Simulation summary

| Formula | Symmetry | Case | Functional | Result |
|---|---|---|---|---|
| cubic Ag | Fm3̄m | Ti diffusing by the vacancy mechanism, substitutional on the Ag site, paired with V_Ag | PBEsol on r2SCAN geometries | local magnetic moment on Ti in the most stable configuration 0 μ_B |
| hexagonal AlCTa₂ | P6₃/mmc | Tiᵢ diffusion | r2SCAN | local magnetic moment on Ti in the most stable configuration 0 μ_B; ΔV_rel (ground state) 15.4 Å3; minimum Ti-Al distance in the ground state 2.79 angstrom; minimum Ti-Ta distance in the ground state 2.90 angstrom |
| cubic Al | Fm3̄m | Ti diffusing by the vacancy mechanism, substitutional on the Al site, paired with V_Al | r2SCAN | local magnetic moment on Ti in the most stable configuration 0 μ_B; ΔV_rel (ground state) -3.6 Å3; minimum Ti-Al distance in the ground state 2.80 angstrom |